DFT results

When an O atom (bonded to 2 In, 1 Ga and 1 Zn; 2.77 Å from the defect) at an O vacancy (charge 0; the missing O was bonded to 3 In and 1 Zn; nearest metals Zn at 1.6 Å, In at 1.6 Å, In at 2.3 Å, In at 2.5 Å and Ga at 3.6 Å) in InGaZnO4 in the amorphous phase is calculated with r²SCAN (remark: such values missed their lab check; a learned potential made the glass), the ¹⁷O NMR quadrupolar coupling parameter C_Q is 2.80 MHz and the electric field gradient asymmetry parameter is 0.78.
When the etch step (*O)3Si(OH) + HF(g) → (*O)2SiF(OH) + *OH (HF breaking the Si-O back bond) on a-SiO2 with a free-OH surface coverage of 1.4 groups/nm² (Si site, reactant r(Si-O) = 1.62, 1.63, 1.65, 1.66 Å, rupture of the 1.66 Å bond, A_cell = 1.45 nm²) is calculated with HSE06-D3(BJ)//r2SCAN+rVV10 with a ωB97M-V cluster correction (remark: r2SCAN+rVV10 missed its lab check on barriers; one patch of a glass that a learned potential made; one site of one small amorphous model; the surface is metastable, as it has a lower form), the ΔE‡ relative to the adsorbed reactants is 0.80 eV, the transition-state energy relative to the separated reactants is 0.44 eV and the E_a (reverse) is 2.37 eV.